an O3≡Ge• dangling bond near the GeO₂/Ge(110) interface (2.0 Å into the amorphous GeO2 from interface 2, total charge 0, reaction: Ge• + H2 → Ge-H + H) was studied in HISS (remark: one path at one site in one model; not checked against measurements), where its IS energy referenced to the separated reactants, neutral dangling bond and gas-phase H₂ equals 0.01 eV, its transition-state energy relative to the isolated neutral dangling bond and gas-phase H₂ equals 1.04 eV, its final-state energy relative to the isolated neutral dangling bond and gas-phase H₂ equals 0.95 eV and its ΔE_rxn (separated reactants → separated products) equals 0.93 eV.